First-principles data

According to DFT-r2SCAN, the (100) surface of LaSnO [P4/nmm] (4.0 Å film) has a nearest-neighbor distance averaged over all atoms of 2.469 angstrom, a film thickness (nucleus to nucleus) of 1.972 angstrom and a shortest interatomic contact of 2.279 angstrom. According to SCAN+rVV10, the neutral v_Rb defect (9-fold site) in Rb₂PdSSe [Cmc2₁] (supercell size: 30 atoms) has a calculated largest E_g near the Fermi energy of 1.201 eV and a calculated HOMO-LUMO energy gap ΔE_HL of 0.000 eV.